First-principles data

Formula & System & Functional & Remark & Enthalpy at 298 K relative to the separated reactants [kJ/mol] \\
\hline
the reactant complex of the gas-phase insertion SiH3N(CH3)2 + GeH2 → CH3N(CH3)SiH2GeH3 & singlet & PW6B95-D3(BJ)//ωB97X-D3(BJ) & not checked against measurements & -101.8 \\